First-principles data

## GdSc₂InO₆ (space group P-3m1, No. 164)
MACE-MPA-0 (machine-learned potential) results
remark: doubtful: the cell and its end members may not have kept one structure
energy of mixing from GdScO3 and ScInO3 in the P-3m1 structure: 8.466 meV/atom